Computed values

## As2B4PSb (R3m)
MS2 results
orientationally averaged effective hole mass (harmonic average): 0.306 m_0

## disodium disulfide (NaS) (R3m), at the lattice parameters of NaSe
evGW0@r2SCAN results
calculated E_g (direct): 3.555 eV